We ran r²SCAN on KNaAmF$_{6}$ (space group P$\bar{1}$, No. 2) and found that its net magnetization is 0.6 μB per atom.
We ran r²SCAN on Pt$_{2}$In$_{2}$Ga (space group Immm, No. 71) (remark: metallic, and in good metals electrons carry most of the heat) and found that its bulk/shear modulus ratio is 3.05, its compressional wave velocity is 3.91 km/s, its sound velocity v$_{T}$ (shear mode) is 1.87 km/s, its mean sound velocity v$_{m}$ is 2.10 km/s, its Debye temperature (Θ$_{D}$) is 236 K and its minimum lattice thermal conductivity κ$_{min}$ is 0.60 W/m·K.
When Cs$_{2}$HgF$_{6}$ (space group P6$_{3}$mc, No. 186) is calculated with r²SCAN, the spacing between the uppermost valence band and the next one of like spin is 0.00 eV.
We ran r2SCAN+U on Li$_{4}$CrPaO$_{6}$ (space group C2, No. 5) and found that its bulk/shear modulus ratio is 2.11, its compressional wave velocity is 5.31 km/s, its sound velocity v$_{T}$ (shear mode) is 2.86 km/s, its mean sound velocity v$_{m}$ is 3.19 km/s, its Debye temperature (Θ$_{D}$) is 438 K and its minimum lattice thermal conductivity κ$_{min}$ is 1.3 W/m·K.
We ran r²SCAN on Sc$_{2}$RhPd (space group P4/mmm, No. 123) (remark: metallic, and in good metals electrons carry most of the heat) and found that its electronic heat conductivity λ$_{e}$ at 300 K by the Wiedemann–Franz–Lorenz law is 86 W/m·K, its bulk/shear modulus ratio is 3.08, its compressional wave velocity is 5.16 km/s, its sound velocity v$_{T}$ (shear mode) is 2.46 km/s, its mean sound velocity v$_{m}$ is 2.76 km/s, its Debye temperature (Θ$_{D}$) is 319 K and its minimum lattice thermal conductivity κ$_{min}$ is 0.84 W/m·K.
When Y$_{3}$FeAl$_{3}$Ge$_{2}$ (space group P$\bar{6}$2m, No. 189) is calculated with r²SCAN, the free-carrier plasma frequency is 0.36 eV, the rms Fermi velocity ⟨v_F²⟩^(1/2) is 1.64 ×10⁵ m/s, the product of electrical resistivity ρ and carrier mean free path λ is 748 ×10⁻¹⁶ Ω m², the plasma frequency along the direction where it is lowest is 0.32 eV, the largest intraband plasma frequency is 0.44 eV and the product of resistivity and electron mean free path along the most favourable axis is 499 ×10⁻¹⁶ Ω m².
When CH$_{4}$BaN$_{6}$O$_{4}$ (space group P$\bar{1}$, No. 2) is calculated with r2SCAN + spin-orbit coupling, the energy separation of the spin-split valence bands is 0.00 meV, the linear-in-k valence-band spin-splitting parameter is 0.00 eV Å, the energy separation of the spin-split conduction bands is 0.00 meV and the coefficient α of the linear-in-k spin splitting in the conduction band is 0.00 eV Å.
When Li$_{3}$Ag$_{4}$Zn$_{2}$ (space group P$\bar{3}$m1, No. 164) is calculated with r²SCAN, the lightness in the CIE L*a*b* color space is 96, the a* is 0.00, the b* coordinate in CIELAB colour space is 2 and the CIELAB chroma C* is 2.
We ran r2SCAN+rVV10 on CsKAuSb (space group P2$_{1}$/m, No. 11) and found that its ΔH$_{f}$ is -0.6 eV/atom.
When BaCr(PO4)2 (space group P-3) is calculated with r2SCAN+U, the V$_{zz}$(Ba) is 9.39 ×10²¹ V/m², the η$_{Q}$(Ba) is 0.00, the Ba NQCC (absolute value) is 53.6 MHz, the highest ν$_{NQR}$(Ba) is 26.8 MHz, the V$_{zz}$(Cr) is 8.25 ×10²¹ V/m² and the η$_{Q}$(Cr) is 0.00.
We ran r2SCAN+U shifted to the HSE06 gap on BaMn$_{2}$Ti$_{2}$O$_{7}$ (space group Imm2, No. 44) and found that its long-wavelength refractive index is 2.06, its clamped-ion dielectric permittivity ε(∞) is 4.24, its refractive index at a wavelength of 589 nm is 2.13, its birefringence in the long-wavelength limit is 0.054, its birefringence at a wavelength of 589 nm is 0.068 and its reciprocal dispersive power is 21.
When ZrNiRhSi2 (space group I-4m2) is calculated with r²SCAN, the Si 3p electron count per atom (filled states) is 3.0 and the mean energy of the filled silicon 3p states measured from the Fermi level is -4.34 eV.
We ran r2SCAN+U on CoGaTeO$_{6}$ (space group P4$_{2}$nm, No. 102) and found that its hole eff. mass (ab plane) is 3.3 m_0 and its hole mass parallel to the c-axis is 8.2 m_0.
When AgMgCo$_{2}$F$_{8}$ (space group Amm2, No. 38) is calculated with r2SCAN+U, the bulk/shear modulus ratio is 4.44, the compressional wave velocity is 5.50 km/s, the sound velocity v$_{T}$ (shear mode) is 2.29 km/s, the mean sound velocity v$_{m}$ is 2.59 km/s, the Debye temperature (Θ$_{D}$) is 335 K and the minimum lattice thermal conductivity κ$_{min}$ is 1.1 W/m·K.
We ran r2SCAN+U+rVV10 on Mn$_{5}$SnCl$_{12}$ (space group C2/m, No. 12) and found that its m$_{e}$* along b is 1.4 m_0 and its electron m* (∥ a) is 1.4 m_0.
We ran r²SCAN on Pt9In2Sb (space group P4/mmm) and found that its shear modulus of elasticity is 64.3 GPa, its Young's modulus E is 176 GPa, its Poisson coefficient is 0.37, its mass per unit volume is 17.9 g/cm3, its bulk modulus −V(∂P/∂V) is 218 GPa and its elastic anisotropy (universal index) is 0.18.
We ran r²SCAN on ScZr$_{2}$Zn (space group P4mm, No. 99) and found that its bulk modulus −V(∂P/∂V) is 80.0 GPa.
We ran r2SCAN+rVV10 on C$_{4}$H$_{4}$BaO$_{6}$ (barium tartrate) (space group P2$_{1}$/c, No. 14) and found that its Bader partial charge averaged over Ba sites is 1.71 e, its Bader partial charge averaged over H sites is 0.35 e, its Bader partial charge averaged over C sites is 1.12 e and its Bader partial charge averaged over O sites is -1.27 e.
We ran r²SCAN on BaAu5 (space group P6/mmm) and found that its ε$_{1}$ at 633 nm is -4.6 and its imaginary part of the dielectric constant at a wavelength of 633 nm is 9.8.
We ran r2SCAN+rVV10 on Na$_{3}$Sn$_{2}$TaSe$_{6}$ (space group C2/m, No. 12) and found that its ΔH$_{f}$ is -0.9 eV/atom.
We ran r²SCAN on KBaY(BO$_{3}$)$_{2}$ (space group R3m, No. 160) and found that its mean K Bader volume is 17.6 Å^3, its mean Ba Bader volume is 23.6 Å^3, its mean Y Bader volume is 12.3 Å^3, its mean B Bader volume is 1.6 Å^3 and its mean O Bader volume is 15.7 Å^3.
We ran r²SCAN on CsNiPu$_{2}$S$_{4}$ (space group Cmcm, No. 63) and found that its saturation magnetization is 0.52 T and its spin polarization of the density of states at the Fermi level is 100 %.
We ran r2SCAN+U on VP$_{4}$O$_{12}$ (space group C2/c, No. 15) and found that its calculated direct band gap is 1.54 eV.
We ran r2SCAN+rVV10 on Cs$_{2}$Se$_{3}$ (space group Cmc2$_{1}$, No. 36) and found that its electron m* (∥ a) is 0.28 m_0, its electron effective mass along c is 0.52 m_0 and its m$_{e}$* along b is 3.4 m_0.
When Co$_{3}$Be$_{2}$Si (space group P$\bar{3}$m1, No. 164) is calculated with r²SCAN, the average interband ε₂ between 800 and 2500 nm is 17.
When Ba$_{2}$LaInSe$_{5}$ (space group Cmc2$_{1}$, No. 36) is calculated with r2SCAN+rVV10, the barycentre of the filled part of the In 5s band referenced to the valence band edge E$_{v}$ is -5.70 eV, the In 5p electron count per atom (filled states) is 1.6, the Se 4p electron count per atom (filled states) is 4.9 and the barycentre of the filled part of the Se 4p band referenced to the valence band edge E$_{v}$ is -1.39 eV.
When Na$_{3}$Ba$_{2}$B$_{6}$O$_{12}$F (space group P6$_{3}$/m, No. 176) is calculated with r²SCAN, the distance between the nearest boron and oxygen atoms is 1.31 Å, the distance between the nearest sodium and oxygen atoms is 2.28 Å, the distance between the nearest sodium and fluorine atoms is 2.29 Å and the distance between the nearest barium and fluorine atoms is 2.71 Å.
When C7H9AuCl2N (space group C2/m) is calculated with r2SCAN+rVV10, the ΔH$_{f}$ is -0.2 eV/atom.
When NbCoNi2 (space group P4/mmm) is calculated with r²SCAN, the density of states at the Fermi energy is 0.15 per eV per atom.
When Y$_{2}$AuAl$_{6}$Si$_{4}$ (space group R$\bar{3}$m, No. 166) is calculated with r²SCAN, the distance between the nearest aluminum and silicon atoms is 2.50 Å, the distance between the nearest gold and aluminum atoms is 2.55 Å and the distance between the nearest yttrium and silicon atoms is 2.96 Å.
We ran r²SCAN on FeInUS$_{3}$ (space group Cmcm, No. 63) and found that its saturation magnetization is 0.081 T and its spin polarization of the density of states at the Fermi level is -100 %.
We ran HSE06 on BaCuO$_{2}$(O$_{2}$) (space group P$\bar{1}$, No. 2) and found that its largest absolute integrated magnetization in any O atomic sphere is 0.35 μ_B.